optB88-vdW//rev-vdW-DF2 run on CCCH(O)O on Mo(321) (remark: the same calculation in rev-vdW-DF2 missed its lab check) finished: formation energy (against CH4(g), H2O(g) and H2(g)) = 1.59 eV
optB88-vdW//rev-vdW-DF2 run on Cp adsorbed on Ru(10-15) (remark: the same calculation in rev-vdW-DF2 missed its lab check) finished: formation energy (against CH4(g) and H2(g)) = 3.41 eV
HSE06 (relaxed in HSE06) run on F on O's site in amorphous InGaZnO4, at an O site originally bonded to Zn at 1.97 Å, In at 2.06 Å, In at 2.20 Å, In at 2.21 Å, Fermi level at the conduction band minimum, against ½F2 and ½O2 (remark: a learned potential made the glass; not checked against measurements; one site in one model) finished: formation energy (charge +1) = -0.32 eV
optB88-vdW//rev-vdW-DF2 run on atomic Al adsorbed on Rh(211) (remark: the same calculation in rev-vdW-DF2 missed its lab check) finished: formation energy (against Al(s)) = -2.16 eV